First-principles data

* tetragonal Zr2Tl (I4/mmm): MS1 average DOS within approximately ±0.2 eV of the Fermi level 0.701 states/eV per atom, mean Fermi speed 3.675 10⁵ m/s
* tetragonal AgIr7 (P4/mmm): optPBE-vdW lowest Γ-point phonon frequency excluding acoustic modes (imaginary reported as negative) 47.96 cm^-1